Si(111), with one OH on each top Si atom, reaction O-H* + SiMe3(NMe2) → O-SiMe3* + HNMe2 (first ligand exchange), A = 1.15 nm² per surface cell | ωB97M-V//r2SCAN+rVV10 (remark: r2SCAN+rVV10 missed its lab check on barriers) | Ea (relative to the adsorbed state): 0.43 eV | transition-state energy relative to the separated reactants: -0.28 eV | activation energy of the reverse reaction starting from the adsorbed products: 1.02 eV | energetic span of the reaction path, desorption included (largest rise from any state to a later one): 0.43 eV
pristine Cu(111), reaction PhCOOH → C7H5O2* + H* (by O-H scission; PhCOOH = benzoic acid), 0.88 nm² periodic slab, gas held at 10 Pa | transition-state theory on r2SCAN+rVV10 (remark: this method missed its lab check on sticking probabilities; assumes that the H is carried off) | base-10 logarithm of the per-site net rate in s⁻¹ at 150 °C, assuming no competing reactions: 4.1 | base-10 logarithm of the per-site net rate in s⁻¹ at 250 °C, assuming no competing reactions: 3.5 | base-10 logarithm of the per-site net rate in s⁻¹ at 350 °C, assuming no competing reactions: 2.9 | base-10 logarithm of the per-site net rate in s⁻¹ at 450 °C, assuming no competing reactions: 2.5